Calculations on V_O with added F near the a-SiO$_2$/a-InGaZnO$_4$ interface (d$_{int}$ = 0.7 Å (in a-InGaZnO$_4$, from interface #2)) with DFT (r2SCAN) (remark: one site in one model; a lower structure may be missing; not checked against measurements) yield a passivation reaction energy (negative if exothermic) exchanging atoms with F2 molecules (Fermi level at mid-gap of amorphous InGaZnO4) of -3.47 eV and a passivation reaction energy (negative if exothermic) from HF, releasing 1/2 H2 (Fermi level at mid-gap of amorphous InGaZnO4) of -0.65 eV.